First-principles data

compound; symmetry; system; functional; result
WSTe; P-6m2; -; PBE+D3(BJ); formation energy -0.4 eV per atom
ordered CdS0.25Se0.75; Cm; -; PET-MAD-S 1.6 (machine-learned potential); formation energy -0.8 eV per atom
BiSbSeTe2; -; sheet; r2SCAN meta-GGA; computed smallest direct gap 1.138 eV
Mn2PCl; P3m1; -; rVV10; volume 21 Å³ per atom